First-principles data

With DFT-HSE06, we obtain for Ti2Mn2Co2SnGe (P-4m2) a volume of 12.7 Å³ per atom. With DFT (LDA), we obtain for Ag substituting for Bi in Sc5SnBi4 (I4/m) (1 in 12) a density of states within about 0.4 eV of the Fermi level of 0.386 states/eV per atom. Calculations on a neutral Ni-on-Ge antisite (NiGe) in Ni5GeS2 (I4/mmm, No. 139) (32-atom cell) with DFT (LDA) yield a density of states within about 0.4 eV of the Fermi level of 0.799 states/eV per atom, a spin polarisation near the Fermi level of -8.71 %, a net spin moment of the cell of 1.428 μB and a largest spin moment on one atom of 0.628 μB. With SCAN+rVV10, we obtain for Ag substituting for Rh in Y4RhAl (F-43m) (1 in 4) a density of states within about 0.4 eV of the Fermi level of 0.860 states/eV per atom.